DFT results

Calculations on nitrogen-site carbon (C_N) (next to 3 In and 3 Sc) in InN3Sc2 [#164] (substitution level 1/12) with DFT (PBE) yield a unit cell dimension a of 3.264 Å, a lattice constant c of 7.902 Å, an average distance from the dopant site to its 6 nearest neighbors of 2.299 Å and a per-atom volume change ΔV/V0 of 0.963 %.
With MACE-MPA-0 (machine-learned potential), we obtain for NbAu3 [Fm-3m] a maximum phonon frequency at Γ (simulation cell) of 134.7 cm^-1.
Calculations on nitrogen-site carbon (C_N) (site 3 of 5) in N5Nb4Ta [#38] (20% C substitution) with optB86b-vdW yield a near-Fermi-level density of states (DOS, window half-width ≈ 0.4 eV) of 0.350 states/eV per atom.
Calculations on the (010) surface of cotunnite-type calcium hydride (t_film = 3.5 Å) with DFT (PBE) yield an ionization potential of 5.38 eV.
Calculations on the (110) surface of ZrPtSi [F-43m] (10.7 Å film) with SCAN (remark: doubtful: it includes the strain energy of another functional's geometry) yield a surface energy γ of 2.23 J m⁻².
Calculations on a sheet of 2H-TaS2 [P63/mmc] (4 layers) with r2SCAN+rVV10 yield a near-Fermi-level density of states (DOS, window half-width ≈ 0.2 eV) of 0.754 states/eV per atom.
With DFT (PBE), we obtain for the (100) surface of silicon dioxide [#141] (t_film = 5.3 Å) an ionization potential of 6.88 eV. Experiment gives SiO2 (amorphous) an ionisation energy of 9.4 eV.
With PET-OMat-S (machine-learned potential), we obtain for the (110) surface of CoMnNi2 [#47] (t_film = 4.1 Å) (remark: not the ground state) a surface energy γ of 1.90 J m⁻².
With r2SCAN+rVV10, we obtain for a freestanding sheet of NiO4Pt [#10] (layer number N = 1) an ionization potential of 7.74 eV.
Calculations on zinc-site silver (Ag_Zn) in CdTe2Zn [#160] (substitution level 1/7) with DFT (PBE) yield a unit cell dimension a of 4.510 Å, a lattice constant c of 22.22 Å, an average distance from the dopant site to its 4 nearest neighbors of 2.798 Å and a per-atom volume change ΔV/V0 of 0.314 %.
With PBE+D3(BJ), we obtain for NbS6W2 [#8] a near-Fermi-level density of states (DOS, window half-width ≈ 0.2 eV) of 0.341 states/eV per atom.
With DFT (LDA), we obtain for Co6MgSi6 [#191] (remark: doubtful: it includes the strain energy of another functional's geometry) a heat of formation of -0.46 eV atom⁻¹.
With HSE06@PBE, we obtain for the (11-20) surface of LiNbS3 [#161] (t_film = 9.5 Å) a calculated Eg of 2.34 eV.
Calculations on the (010) surface of SnGeO4 [Cmmm] (13.1 Å film) with DFT (PBEsol) yield an E_vac − E_CBM of 6.50 eV.
With DFT (PBE), we obtain for Al5As5GaP [#8] a near-Fermi-level density of states (DOS, window half-width ≈ 0.4 eV) of 0.271 states/eV per atom and a ΔE_mix vs. C2/m GaAl5As6 and C2/m GaAl5P6 of 1.900 meV/atom.
Calculations on a (110) surface slab of hafnium monocarbide (about 10 Å thick, with sulfur in place of the outermost carbon) with SCAN (remark: doubtful) yield an electronic density of states at the Fermi level N(EF) of 0.387 states/eV per atom.
Calculations on a (110) surface slab of disilicon dinitride oxide (about 14 Å thick, with phosphorus in place of the outermost nitrogen) with DFT (LDA) yield an ionization potential of 5.98 eV.
Calculations on the (10-10) surface of C2HfTi [#166] (t_film = 4.6 Å) with DFT (PBE) yield an average nearest-neighbor distance ⟨dNN⟩ of 2.069 Å, a film thickness measured between the outermost atomic centers of 4.024 Å and a shortest interatomic distance d_min of 1.983 Å.
Calculations on the (110) surface of Hf2IMgN3 [#123] (t_film = 9.0 Å) with DFT (LDA) yield an E_vac − EF of 4.80 eV.
Calculations on Ta2NbSi6 [C222] with MACE-MPA-0 (machine-learned potential) (remark: without LO-TO splitting) yield a highest-frequency Γ mode without LO–TO splitting of 394 cm^-1.
With DFT (r2SCAN), we obtain for a (101) surface slab of CaFe2P2 (ca. 7 Å thick) (remark: doubtful) an E_vac − EF of 4.67 eV.
Calculations on BiSbSnTe4 [#160] with r2SCAN+rVV10 yield a calculated minimum direct band gap of 0.384 eV.
Calculations on Al4AsPSb2 [#8] with DFT (PBE) yield a conduction-band effective mass of 0.36 m_0.
Calculations on the (101) surface of Ni2S2Tl [#139] (t_film = 3.6 Å) with PET-MAD-S 1.6 (machine-learned potential) yield a surface energy γ of 0.40 J m⁻².
Calculations on the (001) surface of rock-salt PbSe [Fm-3m] (15.3 Å film) with PW91 yield an ionization potential of 4.41 eV.
Calculations on iodine-site selenium (Se_I) (5-fold site) in Br3Cs2I3Nb2 [#38] (substitution level 1/9) with DFT (r2SCAN) (remark: doubtful: it includes the strain energy of another functional's geometry) yield a substitution energy E_sub of 0.34 eV.
Calculations on the (110) surface of zinc-blende CdSe [F-43m] (13.1 Å film) with hybrid DFT (HSE06) yield an E_vac − E_CBM of 4.28 eV. In experiments on CdSe (P63mc), the electron affinity is 4.95 eV (approximate value).
With DFT (PBEsol), we obtain for the (010) surface of GeMo2Si3 [#38] (t_film = 4.6 Å) an average nearest-neighbor distance ⟨dNN⟩ of 2.516 Å, a film thickness measured between the outermost atomic centers of 2.780 Å and a shortest interatomic distance d_min of 2.482 Å.
Calculations on Hf2S10Zr3 [#12] with r2SCAN+D3(BJ) (remark: doubtful: differences from other cells or methods may come from unequal k-meshes, smearings or other settings) yield a harmonic average of the effective mass of holes over crystal directions of 0.801 m_0.
With hybrid DFT (HSE06), we obtain for CsK3Se2S4 [Cm] a calculated Eg of 2.08 eV.
Calculations on the (001) surface of scheelite lanthanum niobate (t_film = 5.9 Å) with DFT (LDA) yield an ionization potential of 7.13 eV.
Calculations on the (010) surface of Ga2AlAs3 [Imm2] (18.1 Å film) with HSE06@PBE yield an ionization potential of 5.45 eV.